DFT results

Task: estimate the MACE-MPA-0 (machine-learned potential) result for RbH₂CdOI₃ (space group Cc, no. 9).
Answer: cell volume per atom 34.2 A^3/atom

Q: What does PBE give for Sc₄AlN₅ (space group C2/m, no. 12)?
A: The lattice constant a is 10.40 Å, the unit-cell edge length b is 3.139 Å and the unit cell dimension c is 7.692 Å.

Task: estimate the r²SCAN result for IrPt₂PdSi₄ (space group Pm, no. 6).
Answer: DOS within ~0.4 eV of EF 0.217 states/eV per atom

Q: What does PET-MAD-S 1.6 (machine-learned potential) give for a neutral lead monovacancy (V_{Pb}) in Pb₂SSe (space group R3̄m, no. 166) (28-atom simulation cell, with respect to the elemental phases)?
A: The energy of formation is 1.75 eV.

Q: What does MACE-MPA-0 (machine-learned potential) give for HfSn₂SiO₈ (space group Pmmm, no. 47)?
A: The ΔHf is -2.38 eV per atom.

Q: What does r²SCAN give for the OsSbS(001) surface (space group P2₁/c, no. 14) (d_slab = 11.6 Å) (remark: doubtful: it includes the strain energy of another functional's geometry)?
A: The E_surf is 1.35 J/m^2.

Q: What does optB88-vdW give for carbon replacing phosphorus (C_{P}) in Y₂PF₃ (space group Cmmm, no. 65) (1/4 substitution) (remark: doubtful: it includes the strain energy of another functional's geometry)?
A: The substitution energy E_sub is 3.42 eV.

Q: What does MACE-MPA-0+D3(BJ) (machine-learned potential) give for Li substituting for Na (site 1 of 2) in KNa4Cl5 (space group C2/m) (1 in 12)?
A: The substitution energy E_sub is 0.17 eV.

Q: What does PBE give for neutral hydrogen in an interstitial position (Hᵢ) in YSc₂Al₂N₅ (space group C2/m, no. 12) (30-atom simulation cell, with respect to the elemental phases)?
A: The energy of formation is 2.31 eV.

Q: What does PET-MAD-S 1.6 (machine-learned potential) give for the (11-20) surface of PbCdTe2 (space group R-3m) (6.7 Å film)?
A: The E_surf is 0.39 J/m^2.

Task: estimate the r²SCAN result for YLuB4C4 (space group P4/m).
Answer: cell volume per atom 10.0 A^3/atom

Task: estimate the PET-OMat-S (machine-learned potential) result for Cs₂Ag₄Cl₄IBr (space group Pm, no. 6).
Answer: ΔHf -1.06 eV per atom

Task: estimate the MACE-MPA-0 (machine-learned potential) result for the Y₂Sc₃N₅(100) surface (space group C2/m, no. 12) (d_slab = 19.0 Å).
Answer: E_surf 2.50 J/m^2

Task: estimate the LDA result for an ultrathin sheet of HfSSe (space group P3m1, no. 156) (1-layer) (remark: doubtful).
Answer: electron affinity χ 5.24 eV

Task: estimate the HSE06 result for the TaNbP₂(010) surface (space group Imm2, no. 44) (d_slab = 6.6 Å).
Answer: calculated bandgap energy 0.00 eV

Q: What does PBE give for the hexagonal vanadium diboride(112̄0) surface (d_slab = 6.0 Å)?
A: The E_surf is 3.18 J/m^2.

Q: What does PBEsol give for Li substituting for Hg in HgZnS2 (space group P3m1) (1 in 9)?
A: The lattice constant a is 3.908 Å, the unit cell dimension c is 6.582 Å, the average bond length at the dopant site (4 nearest neighbors) is 2.367 Å and the per-atom volume change ΔV/V0 is -1.925 %.

Task: estimate the r²SCAN result for the (010) surface plane of thorutite (thorium titanate) (d_slab = 7.6 Å).
Answer: valence band maximum below the vacuum level 6.69 eV

Q: What does RPBE give for the In₄GaAs₅(100) surface (space group Imm2, no. 44) (d_slab = 8.6 Å)?
A: The valence band maximum below the vacuum level is 4.84 eV.

Task: estimate the PBEsol result for the (110) surface of L10 NiFe (space group P4/mmm) (8.7 Å film).
Answer: mean nearest-neighbour (NN) spacing 2.439 Å, z_max − z_min of the slab's atomic positions 6.963 Å and separation of the closest pair of atoms 2.422 Å

Q: What does PBEsol give for SnSi₃CGe₃ (space group Cm, no. 8)?
A: The separation of the closest pair of atoms is 1.918 Å.

Q: What does MS2 give for the hcp aluminium(0001) surface (d_slab = 9.4 Å)?
A: The work function Φ is 4.00 eV.
Measurements on Al (Fm-3m) find a work function of 4.24 eV (298 K, contact potential difference).

Q: What does PBE give for an ultrathin sheet of Ga₂SeS (remark: doubtful)?
A: The electron affinity χ is 3.90 eV.

Task: estimate the r²SCAN result for the TiCoSi(001) surface (space group Pnma, no. 62) (d_slab = 3.4 Å).
Answer: work function Φ 3.93 eV

Q: What does MACE-MPA-0 (machine-learned potential) give for Sc₃In₂N₅ (space group Immm, no. 71)?
A: The ΔHf is -1.04 eV per atom.

Task: estimate the PET-OMat-S (machine-learned potential) result for TaW₃Mo (space group Fmm2, no. 42) (remark: without LO-TO splitting).
Answer: highest optical phonon frequency at Γ 225 cm⁻¹

Task: estimate the r²SCAN+SOC result for VMoN2 (space group P-6m2) (remark: doubtful: the average over energy may be far from the value at the Fermi level itself, and can even change the other way).
Answer: DOS within ~0.4 eV of EF 0.471 states/eV per atom

Q: What does PBEsol give for the (10-10) surface of LaNiZn (space group P-62m) (6.2 Å film)?
A: The DOS within ~0.2 eV of EF is 0.901 states/eV per atom.

Task: estimate the WC result for nitrogen replacing oxygen (N_{O}) (site 3 of 4) in HfSn₃O₈ (space group P2/m, no. 10) (doped with 12.5% nitrogen).
Answer: net magnetic moment of the simulation cell (spin only) 1 μ_B and highest spin moment of any atom 0.634 μ_B

Q: What does PBE+D3(BJ) give for a sheet of Ta2WS6 (space group Cm) (2 layers)?
A: The DOS within ~0.2 eV of EF is 0.539 states/eV per atom.

Q: What does LDA give for the AuCoAs₂(101̄0) surface (space group P3̄m1, no. 164) (d_slab = 13.3 Å)?
A: The calculated bandgap energy is 0.00 eV.

Task: estimate the LDA result for a neutral Ga vacancy in Mo2GaC MAX phase (space group P63/mmc) (32-atom cell, from the pure elements) (remark: doubtful: it includes the strain energy of another functional's geometry).
Answer: energy of formation 2.42 eV